Task: estimate the transition-state theory on r2SCAN+rVV10 result for the reaction AlMe3 → C3H8Al* + H* (by C-H scission; AlMe3 = trimethylaluminium) at a full inhibitor layer of butanethiol (bound by BuSH → C4H9S* + ½ H2; 5.7 per nm²), less one molecule per cell, on clean Ru(0001) (1.57 nm² cell, gas at 10 Pa) (remark: not checked against measurements; from a constrained structure, not a true saddle; other bonds change too; the top may be a constrained point on the way into the layer; with estimated vibrations).
Answer: log10 of the backward rate constant (s⁻¹) at 250 °C -1.3

Task: estimate the transition-state theory on optB88-vdW//r2SCAN+rVV10 result for the reaction RuO4 → RuO3* + O* at a full inhibitor layer of pyrrole (bound by pyrrole → C4H4N* + ½ H2; 3.9 per nm²), less one molecule per cell, on clean (100)-oriented TiN surface (1.78 nm² cell, gas at 10 Pa) (remark: not checked against measurements; an unconfirmed saddle; other bonds change too; the inhibitors move aside, over an unknown barrier; with estimated vibrations).
Answer: log10 of the backward rate constant (s⁻¹) at 250 °C -7.9

Task: estimate the transition-state theory on r2SCAN+rVV10 result for the reaction nPrCOOH → C4H7O* + O* + H* (in which further bonds part too; nPrCOOH = butanoic acid) on clean W(110) (1.13 nm² cell, gas at 10 Pa) (remark: this method missed its lab check on sticking probabilities; other bonds change too; with estimated vibrations).
Answer: log10 of the backward rate constant (s⁻¹) at 250 °C -20.7

Q: What does transition-state theory on r2SCAN+rVV10 give for the reaction [C2H5O]* + HfI4 → I* + [C2H5O]HfI3 at a full inhibitor layer of ethanol (bound by EtOH + OH* → C2H5O* + H2O; 5.9 per nm²), less one molecule per cell, on a-HfO2 (6.7 OH/nm²) (1.19 nm² cell, gas at 10 Pa) (remark: not checked against measurements; a lower path may exist; from a constrained structure, not a true saddle; in the adsorbed product the ligand only bridges to the surface; one patch of a glass that a learned potential made; the top may be a constrained point on the way into the layer; with estimated vibrations)?
A: The log10 of the backward rate constant (s⁻¹) at 250 °C is -0.4.

Task: estimate the transition-state theory on optB88-vdW//r2SCAN+rVV10 result for the reaction N-H* + Hf(OiPr)4 → N-Hf(OiPr)3* + iPrOH (Hf(OiPr)4 = tetraisopropoxohafnium) at a full inhibitor layer of acetic acid (bound by AcOH + NH2* → C2H3O2* + NH3; 4.3 per nm²), less one molecule per cell, on amorphous Si3N4 with 4.3 NH2 and 4.3 NH per 100 Å² of surface (1.16 nm² cell, gas at 10 Pa) (remark: not checked against measurements; its edge-sharing tetrahedra may be unusually reactive; one patch of a glass that a learned potential made; the slab has a lower form; with estimated vibrations).
Answer: log10 of the backward rate constant (s⁻¹) at 250 °C 9.9 and log10 of the reactive sticking coefficient at 250 °C -5.3

Task: estimate the transition-state theory on optB88-vdW//r2SCAN+rVV10 result for the reaction Mo(CO)6 → Mo(CO)5* + CO* at a full inhibitor layer of trimethylamine (bound by NMe3 → C3H8N* + ½ H2; 3.3 per nm²), less one molecule per cell, on clean Mo(110) (1.54 nm² cell, gas at 10 Pa) (remark: not checked against measurements; from a constrained structure, not a true saddle; the inhibitors move aside, over an unknown barrier; with estimated vibrations).
Answer: log10 of the backward rate constant (s⁻¹) at 250 °C 9.0 and log10 of the reactive sticking coefficient at 250 °C 0.0

Task: estimate the transition-state theory on rev-vdW-DF2//r2SCAN+rVV10 result for the reaction Hf(NMe2)4 → C8H23HfN4* + H* (by C-H scission; Hf(NMe2)4 = tetrakis(dimethylamido)hafnium) at a full inhibitor layer of thiophene (bound by thiophene → C4H3S* + ½ H2; 4.7 per nm²), less one molecule per cell, on bare Cu(111) (1.48 nm² cell, gas at 10 Pa) (remark: not checked against measurements; a product has no bond to the surface, and might desorb; with estimated vibrations).
Answer: log10 of the backward rate constant (s⁻¹) at 250 °C 9.3

Task: estimate the transition-state theory on HSE06-D3(BJ)//r2SCAN+rVV10 result for the reaction O-H* + Ru(tmm)(CO)3 → O-Ru(CO)3(tmm·H)* (Ru(tmm)(CO)3 = tricarbonyl(trimethylenemethane)ruthenium) at a full inhibitor layer of (dimethylamino)trimethylsilane (bound by SiMe3(NMe2) + H* → SiC3H9* + C2H7N; 2.7 per nm²), less one molecule per cell, on amorphous MoO3 with 4.1 OH per nm² (a model of molybdenum's native oxide) (1.46 nm² cell, gas at 10 Pa) (remark: not checked against measurements; from a constrained structure, not a true saddle; one patch of a glass that a learned potential made; with estimated vibrations).
Answer: log10 of the backward rate constant (s⁻¹) at 250 °C 6.1